Calculated properties

Task: estimate the HSE12s result for Rh₅Cu₂ [Immm] (under uniaxial strain of +2.4% in the [001] direction, other dimensions fixed).
Answer: calculated band gap 0.0 eV